DFT results

crystal; system; method; remark; vertical trap level ET − EV(Si) for charge -1 → 0 [eV]; reorganization energy in the final charge state, q = -1 → 0 [eV]; offset ΔQ of the potential energy minima in the configuration coordinate diagram, 0/-1 [amu^½ Å]
oxygen vacancy close to the interface between nitrided SiO₂ and Si(001); Si side of interface 1, 0.9 Å in, site bound to 2 Si; DFT-HSE06; "one site in one model; one charge is only metastable; this method missed its lab check; includes rebonding"; 0.62; 2.37; 9.1